Computed values

| formula | symmetry | case | functional | remark | result |
|---|---|---|---|---|---|
| CaSn2Bi2 | R-3m | - | PET-OMat-S (machine-learned potential) | - | V/N 33.4 A^3/atom |
| Pt3Hf2Mg2 | #160 | Cd dopant on a Mg site (13-fold site), 1 out of 8 | DFT (PBEsol) | - | density of states N(E) averaged over approximately E_F ± 0.4 eV 0.404 states/eV per atom |
| Y3CuGa2Al3 | P-62m | (10-10) surface, 12.0 Å film | HSE06 hybrid DFT | doubtful: it includes the strain energy of another functional's geometry | surface energy per unit area 1.36 J/m2 |
| Ga6Te5Se | #8 | - | MACE-MPA-0+D3(BJ) (machine-learned potential) | - | V/N 28.4 A^3/atom |
| In4Pd4Mg5 | #87 | - | HISS | - | density of states N(E) averaged over approximately E_F ± 0.4 eV 0.225 states/eV per atom |
| SnV5 | #65 | - | DFT (PBEsol) | without LO-TO splitting | highest-frequency Γ mode without LO–TO splitting 336 cm^-1 |
| Zn4Cu7Ni | #2 | Fe dopant on a Cu site (next to 7 Cu, 2 Ni and 3 Zn), 1 out of 14 | HSE12s | - | density of states N(E) averaged over approximately E_F ± 0.4 eV 0.217 states/eV per atom; spin polarization ratio near the Fermi energy -5.16 %; M_tot per cell 5.333 Bohr magnetons; highest spin magnetic moment among all atomic sites 3.512 Bohr magnetons |
| Ag4Pd3 | #71 | - | DFT (PBEsol) | - | density of states N(E) averaged over approximately E_F ± 0.2 eV 0.364 states/eV per atom; G_H 49.61 GPa; Young's modulus (Voigt–Reuss–Hill average) 134.2 GPa; Poisson's ratio (Voigt–Reuss–Hill average) 0.353; longitudinal acoustic velocity (polycrystalline average) 4.378 km s⁻¹; transverse wave speed c_T in a polycrystalline solid 2.088 km s⁻¹ |
| Ga2Au8Sb(110) surface | #12 | 11.2 Å thick film | BEEF-vdW | doubtful: the cells may differ in a second way, such as a distortion that only some of them made, so their differences needn't come from the stated change | E_vac − E_F 4.85 eV |
| Ta3Ti5C4 | #160 | Sc dopant on a Ti site (site 1 of 3), 1 out of 20 | HSE06 hybrid DFT | doubtful | substitution energy 0.45 eV |
| Al2SrAs2(11-20) surface | #194 | 6.0 Å thick film | PBEsol+D3(BJ) | doubtful: it includes the strain energy of another functional's geometry | surface energy per unit area 1.16 J/m2 |
| GaInPSb | #8 | Pb dopant on an In site (next to 1 P and 3 Sb), 1 out of 9 | r²SCAN+SOC | - | substitution energy 1.44 eV |